Compound & Space group & Functional & Remark & Result \\
\hline
Ti2Co2CuAl5 & P4/mbm & r²SCAN & - & real part of the dielectric function at 633 nm -3.4; imaginary part of the relative permittivity at 633 nm 23 \\
trigonal Bi2 Pb5 Se6 Te2 & P-3m1, No. 164 & r²SCAN+rVV10 & - & principal EFG component Vzz at the Bi site 0.105 ×10²¹ V/m²; asymmetry parameter of the electric field gradient at Bi 0.00; absolute value of the nuclear quadrupole coupling constant of bismuth 1.07 MHz; highest Bi NQR frequency 0.179 MHz; principal EFG component Vzz at the Te site -3.41 ×10²¹ V/m²; asymmetry parameter of the electric field gradient at Te 0.00 \\
monoclinic N5 O1 Sc6 & C2/m, No. 12 & r²SCAN & - & shortest Sc–N distance 2.20 Å; shortest Sc–O distance 2.28 Å \\
orthorhombic Ba1 Ga2 Si2 & Pnma, No. 62 & r²SCAN & - & real part of the dielectric function at 633 nm 26; imaginary part of the relative permittivity at 633 nm 20 \\
monoclinic FeSeO4·H2O & C2/c, No. 15 & r²SCAN+U & - & number of 3d electrons per iron atom in filled states 6.2; occupied Fe 3d band centre relative to the VBM -3.12 eV; number of 1s electrons per hydrogen atom in filled states 0.3; occupied H 1s band centre relative to the VBM -8.83 eV; number of 4p electrons per selenium atom in filled states 1.4; occupied Se 4p band centre relative to the VBM -7.21 eV \\
orthorhombic Al6 La1 Mn6 & Imm2, No. 44 & r²SCAN & - & elastic stiffness C11 218 GPa; elastic stiffness C12 18.8 GPa; elastic stiffness C13 27.6 GPa; elastic stiffness C22 199 GPa; elastic stiffness C23 38.6 GPa; elastic stiffness C33 141 GPa \\
Y2PdAg6 & C2/m & r²SCAN & - & Drude plasma energy ħΩ_p 4.43 eV; root mean square (RMS) electron velocity on the Fermi surface 6.29 ×10⁵ m/s; bulk resistivity × electron mean free path 16.6 ×10⁻¹⁶ Ω m²; smallest intraband plasma frequency 4.10 eV; maximum Drude plasma frequency 4.64 eV; figure of merit ρλ along the optimal transport axis 15.8 ×10⁻¹⁶ Ω m² \\
orthorhombic La3 P4 Pd4 & Immm, No. 71 & r²SCAN & - & shear modulus of elasticity 57.8 GPa; Young's modulus E 149 GPa; Poisson coefficient 0.29; calculated density 7.45 g/cm3; bulk modulus −V(∂P/∂V) 115 GPa; A^U 0.11 \\
monoclinic As1 Ba2 Sb1 & Cm, No. 8 & r²SCAN+rVV10 & - & bulk modulus divided by modulus of rigidity 1.90; vl 3.29 km/s; vt 1.83 km/s; average acoustic velocity 2.04 km/s; T_Debye 183 K; minimum lattice thermal conductivity 0.35 W/(m·K) \\
Ta4GeB2As & P-6m2 & r²SCAN & - & wavelength of the reflectance dip 410 nm; dip reflectance 42 % \\
cubic Ca3 Cr2 O12 Ti3 & Ia-3d, No. 230 & HSE06 & - & theoretical E_gap 4.52 eV \\
monoclinic La2 Sn4 Zr3 & P21/c, No. 14 & r²SCAN & - & magnetization M 0.18 μ_B/atom \\
Ag3AuZn4 & I4/mmm & r²SCAN & metallic, and in good metals electrons carry most of the heat & bulk modulus divided by modulus of rigidity 4.86; vl 3.69 km/s; vt 1.48 km/s; average acoustic velocity 1.68 km/s; T_Debye 200 K; minimum lattice thermal conductivity 0.59 W/(m·K) \\
A15 Mo3Al & Pm-3n, No. 223 & r²SCAN & - & real part of the dielectric function at 633 nm 4.5; imaginary part of the relative permittivity at 633 nm 31 \\
cubic Cl6 Cs2 Pb1 & Fm-3m, No. 225 & r²SCAN+rVV10 & - & ∂Eg/∂p -125 meV/GPa; theoretical ∂Eg/∂(ln V) 1.93 eV; theoretical volume deformation potential of the minimum direct band gap 1.93 eV; bulk modulus −V(∂P/∂V) 15.5 GPa \\
TiNb3(PO4)6 & P1 & r²SCAN+U shifted to the HSE06 gap & - & theoretical onset–gap separation (E_onset − E_gap) 0.01 eV; direct optical absorption onset E_onset at 10 μm⁻¹ 4.40 eV; direct optical absorption coefficient α at λ = 589 nm 0.00 per μm; maximum theoretical PV efficiency for a 0.5-micrometer-thick absorber (direct absorption only) 18.2 % \\
cubic Rh1 Ti1 Zn2 & F-43m, No. 216 & r²SCAN & - & ⟨V_Bader⟩(Ti) 10.0 Å³; ⟨V_Bader⟩(Rh) 20.0 Å³; ⟨V_Bader⟩(Zn) 13.3 Å³ \\
monoclinic Ba1 Cl8 Ga2 Hf1 & P2/m, No. 10 & HSE06 & - & theoretical E_gap 3.44 eV \\
orthorhombic N1 Nb3 Pt1 & Cmcm, No. 63 & r²SCAN & - & theoretical E_gap 0.00 eV \\
rhombohedral Ag7 F31 Zr6 & R-3, No. 148 & r²SCAN & - & B0 89 GPa \\
cubic Cr2 Mg1 Se4 & Fd-3m, No. 227 & r²SCAN & - & mean atoms-in-molecules (AIM) charge on Mg 1.64 e; mean atoms-in-molecules (AIM) charge on Cr 1.30 e; mean atoms-in-molecules (AIM) charge on Se -1.06 e \\
orthorhombic La3 O8 Sr1 V1 & Cmcm, No. 63 & r²SCAN + spin-orbit coupling & - & Eg (r2SCAN+SOC) 2.92 eV \\
tetragonal Ir1 La1 Ni1 Sn2 & P4/nmm, No. 129 & r²SCAN & - & B0 118 GPa \\
Ti2Co2BiSb & Pm & r²SCAN & - & formation energy -0.46 eV atom⁻¹ \\